Computed values

Task: estimate the vdW-DF-cx result for Mg2HfGeO6 (space group R3) (remark: doubtful).
Answer: directional harmonic mean hole mass ⟨1/m$_{h}$*⟩⁻¹ 1.711 m_e

Task: estimate the GLLB-SC result for Ge$_{3}$Si$_{3}$N$_{8}$ (space group Pm, #6) (uniaxially strained by -2.25% along [010]) (remark: doubtful).
Answer: directional harmonic mean hole mass ⟨1/m$_{h}$*⟩⁻¹ 7.075 m_e